At the harmonic transition-state theory on RPBE//rev-vdW-DF2 level, the reaction N2O* → NO* + N* on Ru(0001) precovered with 1.3 DMPD per nm² (1.59 nm² cell, dmpd: 2,4-dimethylpentadienyl) shows a log10(k_f/s⁻¹) at 200 °C of 11.6, a log10(k_f/s⁻¹) at 300 °C of 11.8, a log10(k_f/s⁻¹) at 400 °C of 12.0, a log10 of the reverse rate coefficient in s⁻¹ per surface site at 300 °C, for unit coverages of the reacting species of -7.3 and a log10 of the probability of reaction per impinging gas molecule at 300 °C, provided the layer does not block it of -1.3.

According to rev-vdW-DF2, the reaction Al(CH3)2Cl* → Al(CH3)2* + Cl* on Al-terminated γ-TiAl(110) precovered with 6.6 I per nm² (supercell area of 1.37 nm²) (remark: this method missed its lab check on clean surfaces' barriers; the surface itself rearranges; the layer rearranges into a higher form than its reference, and a lower one may exist; an adsorbed state may be short-lived; may include a further rebuilding of the surface) has an energy barrier for the surface reaction from the adsorbed initial state of 0.69 eV.

At the r²SCAN molecular dynamics level, one impact of a neutral 15 eV Ar atom on initially adsorbate-free p(2×2) asymmetric-dimer Si(100) slab with F added at an areal density of 13.5 nm⁻² (target at 0 K, bombarded at normal incidence, line of incidence 0.72 Å from F (1.0 Å above the surface) and 1.81 Å from Si (0.2 Å deep), depth zero at the highest host atom, negative on the vacuum side) (remark: one trajectory, not a mean) shows an E_kin of the projectile at 80.7 fs of 0.77 eV, an E_kin of the projectile at 113.7 fs of 0.71 eV, an E_kin of the projectile at 146.6 fs of 0.83 eV, an E_kin of the projectile at 206.5 fs of 0.96 eV and an E_kin of the projectile at 236.5 fs of 0.97 eV.

According to r²SCAN+rVV10, a rearranged form of hydroxylated tetragonal SrTiO3(001), SrO-ended, with OH that bridge two Sr and lattice OH, after adsorbing 6.6 HCl per nm² (1.21 nm² cell) (remark: a rebuilt layer, which a real surface needn't reach) has a mean Bader charge of added H bonded to 1 O of 0.60 e and a mean H-O bond distance for added H coordinated to 1 O of 0.973 Å.

At the HSE06 on r²SCAN geometries level, a Ga atom (bonded to 4 O; 2.91 Å from the defect) at an O vacancy holding two H (charge +2; as one H on metal and a hydroxyl; the missing O was bonded to 2 In and 1 Ga; nearest metals Ga at 1.9 Å, In at 2.3 Å, In at 2.4 Å, In at 3.4 Å and Ga at 3.5 Å) in a-In-Ga-O (cation ratio In:Ga = 1:2) (remark: such values missed their lab check; a learned potential made the glass; includes a lasting rearrangement of the glass) shows a C_Q (e²qQ/h) of ⁷¹Ga of 8.3 MHz.

At the RPBE//rev-vdW-DF2 level, Ir(CH2CHCH2)3* + O* → Ir(CH2CHCH2)2(CH2CHCH)* + OH* over Ir(111) at an O precoverage of 5.0 per nm² (supercell area of 1.61 nm²) (remark: the barrier may be too high, as the path starts above the reactants' lowest state; the clean surface's cell may differ in width; it binds differently on the clean surface) shows a change in apparent activation energy relative to the clean surface, both measured from the gas phase of 0.79 eV.

According to r²SCAN+rVV10, an F atom (bonded to Ta) of intact adsorbed TaF5 on α-cristobalite SiO2(101) surface with 2.4 OSi(CH3)3 and 2.4 OH groups per nm² (areal coverage of 0.61 per square nanometer) (remark: one of several forms of this termination) has a d_F-Ta of 1.85 Å and a height above the topmost non-hydrogen atom of the adsorbate-free surface of 0.3 Å.

At the r²SCAN ΔSCF on r²SCAN+rVV10 geometries level, an O atom (bonded to C and Si; one of 2 alike) of intact adsorbed Si(OEt)4 on HfO2(-111) (monoclinic, fluorinated, F coverage 18.3 nm⁻²) (areal coverage of 0.76 per square nanometer) (remark: not checked against measurements; the surface is metastable, as it has a lower form; a bond of the surface opens) shows an O 1s core-electron binding energy shift (ΔCEBE) relative to O bonded to C and Si in the free TEOS molecule of 1.62 eV, an initial-state part of the O 1s shift (relative to O bonded to C and Si in gaseous Si(OEt)4) of 2.43 eV and a final-state (screening) part of the O 1s shift (relative to O bonded to C and Si in gaseous Si(OEt)4) of -0.81 eV.

According to PBE0-D3(BJ)/SMD//B3LYP-D4, the reaction of H3O⁺(aq) with the WO3 model cluster WO2(OH)-OWO2OH that hydrolyzes the W–O bond (no extra explicit waters, [etchant] = 1 mol/L, by hydrolysis) (remark: this method missed its lab check; the change with temperature is unreliable; rough, as its top isn't a saddle; the metal has fewer neighbors than in many solids, so may react far more easily than its film; the metal may hold too few waters; with so few waters the barrier may be far off; ωB97M-V's barriers on metals are below measured ones; forms with a further bridge, which can be much lower, were left out) has a lg(k/s⁻¹) per bond from Eyring theory at 80 °C and c(etchant) = 1 mol/L of 7.3 and a lg(k/s⁻¹) per bond from Eyring theory at 160 °C and c(etchant) = 1 mol/L of 8.4.

At the optB86b-vdW on r²SCAN geometries level, Fe migration by the vacancy mechanism in Ta2N [P-31m] (on Ta's site, paired with a vacancy of Ta, rich limits set by the pure elements or spontaneous vacancies, ignoring other compounds) (remark: the same calculation in r2SCAN missed its lab check; diffusion in real samples may be far faster) shows an E_a for diffusion, equilibrium c_v, Ta-rich of 5.37 eV and an E_a for diffusion, equilibrium c_v, N-rich of 3.82 eV.

According to LAK ΔSCF on r²SCAN geometries, an O atom (neighbours Ga at 1.85 Å (which has 5 O), In at 2.19 Å (3 O), In at 2.27 Å (5 O), In at 2.33 Å (6 O); 2.75 Å from the defect) at an O vacancy holding one H (charge +1; as H on metal; the missing O was bonded to 3 In and 1 Ga; nearest metals In at 2.5 Å, In at 2.5 Å, In at 2.7 Å, Ga at 2.7 Å and In at 3.0 Å) in a-In-Ga-O (cation ratio In:Ga = 1:1) (remark: not checked against measurements; a learned potential made the glass; includes a lasting rearrangement of the glass; without the cell's charged background, about 0.2 eV higher per unit of positive charge) has a XPS chemical shift ΔE_b of the O 1s level relative to its mean in the defect-free film of 0.43 eV.

According to PBEsol ΔSCF on r²SCAN geometries, a Mg–Hf defect pair (Mg_Si–Hf_Si) in beta-trisilicon tetranitride (charge 0, atom: Mg with 4 N at 1.92 to 2.13 Å, part of the defect) (remark: such values missed their lab check, which had only other elements; the frozen core may make Mg's shifts 10 to 20% too large) has a Mg 2p XPS chemical shift vs. Mg on the Si site (q = -2) of 1.58 eV.

According to LDA, Al,Mo-codoped polar orthorhombic HfO2 (Pca2₁) with 12.5% Al and 6.25% Mo on the cation sites (σ = 0, Hf26Al4Mo2O64 SQS (one configuration), monodomain, direction 1 = longest axis, direction 3 = +P defined from the fluorite structure) (remark: not checked against measurements) has an elastic stiffness C11 of 301 GPa, an elastic stiffness C22 of 362 GPa, an elastic stiffness C33 of 370 GPa, an elastic stiffness C23 of 114 GPa, an elastic stiffness C13 of 78 GPa and an elastic stiffness C12 of 104 GPa.

At the HSE06 ΔSCF on r²SCAN+rVV10 geometries level, a C atom (in C2H7Si; bonded to 3 H and Si; one of 2 alike) of reacted SiHMe3 (split into C2H7Si (on N) and CH3 (on Ga)) on bare GaN(10-10) (coverage 1.01 per nm²) (remark: not checked against measurements; other products may be lower) shows a core-level C 1s binding-energy shift (relative to C bonded to 3 H and Si in gaseous SiHMe3) of -0.65 eV.

At the PBEsol on HSE06 geometries level, a W–Al defect pair (W_Hf–Al_Zr) in ordered Hf0.5Zr0.5O2 [Pc] (polar orthorhombic phase, Hf and Zr in alternate (001) planes, charge 0, spin 1/2, about C1 symmetry, nucleus: Hf with 7 O at 2.03 to 2.35 Å, 3.51 Å from the atom with the most spin) shows a local spin population from Voronoi analysis of 0.004 electrons.

At the HSE06-D3(BJ) on r²SCAN+rVV10 geometries level, a single phosphorus atom on a pristine suspended single-layer 1H-MoS2 membrane (remark: r2SCAN+rVV10 missed the one such barrier measured; partly strain, at r2SCAN+rVV10's lattice constant) shows a TS energy for crossing the sheet (free-atom reference) of 1.46 eV.

According to HSE06 ΔSCF on r²SCAN+rVV10 geometries, a Cl atom (bonded to Ta; Cl-Ta 2.34 Å; one of 4 alike) of intact adsorbed TaCl5 on hydrogen-passivated Si0.5Ge0.5(100)-2×1 surface (one H on each dimer atom) (areal coverage of 0.82 per square nanometer) (remark: its lab check passed, but had no case like this; one random arrangement of the alloy) has a Cl 2p3/2 BE (vs. E_vac of the adsorbate-free surface, one-point calibration to experiment) of 203.66 eV.

At the optB88-vdW//rev-vdW-DF2 level, SiH2Cl2(ads) → SiHCl2(ads) + H(ads) on Mo3Si(110) (Si termination, Cl precoverage 8.9 nm⁻²) (supercell area of 1.35 nm²) (remark: not checked against measurements; it may split as it lands; the layer rearranges into a higher form than its reference, and a lower one may exist) shows a reaction energy for separately adsorbed reactants and products of 1.07 eV.

According to HSE06, Ca replacing Ge in rutile germanium(IV) oxide [P4_2/mnm] has a distance between Ca and its nearest neighbor O in the 0 charge state of 2.10 Å, a displacement of Ca from the lattice site in charge state 0 of 0.00 Å, a distance between Ca and its nearest neighbor O in the -1 charge state of 2.10 Å, a displacement of Ca from the lattice site in charge state -1 of 0.08 Å, a distance between Ca and its nearest neighbor O in the -2 charge state of 2.11 Å and a displacement of Ca from the lattice site in charge state -2 of 0.00 Å.

According to r2SCAN, an O atom (bonded to 1 In and 3 Ga; to 3 Ga without the defect; 3.08 Å from the defect) at an O vacancy (charge 0; the missing O was bonded to 2 In and 2 Ga; nearest metals Ga at 1.6 Å, Ga at 1.7 Å, In at 2.6 Å, In at 2.8 Å and Ga at 3.4 Å) in a-In-Ga-O (cation ratio In:Ga = 2:1) (remark: not checked against measurements; a learned potential made the glass; includes a lasting rearrangement of the glass; with the core hole its sign may differ) has an O 1s XPS binding energy shift (initial-state approximation) referenced to the mean of all O sites in the defect-free film of 0.52 eV and an O 1s binding energy shift in the initial-state approximation, relative to the same atom without the defect of -0.06 eV.

According to transition-state theory on RPBE//r²SCAN+rVV10, the reaction SiH3CH3(g) → SiH3* + CH3* (dissociative adsorption; SiH3 goes to the Ge rest atom and CH3 to the Ge adatom) at an adatom and the nearest rest atom (bare Ge and bare Ge) on bare Ge(111)-(2×2) surface with adatoms (1.66 nm² supercell) (remark: r2SCAN+rVV10 missed its lab check on barriers) has a log rate (base 10, s⁻¹ per free site) with the gas at 1 Torr as the initial state, at 300 °C of -16.0, a log rate (base 10, s⁻¹ per free site) with the gas at 1 Torr as the initial state, at 400 °C of -13.4 and a log rate (base 10, s⁻¹ per free site) with the gas at 1 Torr as the initial state, at 500 °C of -11.5.

At the HSE06 on r²SCAN geometries level, an O atom (of a hydroxyl; neighbours Zn at 1.94 Å (which has 4 O), Zn at 2.08 Å (4 O); H at 0.971 Å; 0.97 Å from the defect) at an O vacancy holding two H (charge +2; as one H on metal and a hydroxyl; the missing O was bonded to 4 In; nearest metals In at 2.2 Å, In at 2.2 Å, In at 2.5 Å, Zn at 3.0 Å and In at 3.1 Å) in a-InGaZnO (In:Ga:Zn = 2:1:3) (remark: such values missed their lab check; a learned potential made the glass; includes a lasting rearrangement of the glass) shows a nuclear quadrupole coupling constant C_Q of ¹⁷O of -6.41 MHz and an EFG asymmetry parameter η of 0.26.

According to detailed balance with unit sticking on optB88-vdW//rev-vdW-DF2, Al(CH3CH(CH2)CH3)2(Me-amd) adsorbed on Al-terminated NiAl(100) (Me-amd: N,N'-dimethylacetamidinate) (remark: the same calculation in rev-vdW-DF2 missed its lab check on binding energies; some starts fell apart, so it may be short-lived) has a log10 of the desorption rate constant in s⁻¹ at 200 °C of -11.8, a log10 of the desorption rate constant in s⁻¹ at 300 °C of -5.9 and a log10 of the desorption rate constant in s⁻¹ at 400 °C of -1.7.

At the HSE06 on r²SCAN geometries level, GaN (P63mc) with Zr on 2.78% of the Ga sites (1.2×10²¹ cm⁻³) (periodic array of neutral dopants, at the undoped r2SCAN lattice, no spin-orbit coupling) (remark: not checked against measurements) shows an impurity scattering potential for electrons (rms matrix element times cell volume) at q = 0.61 Å⁻¹ and 1.21 eV from the conduction band edge of 25 eV Å³.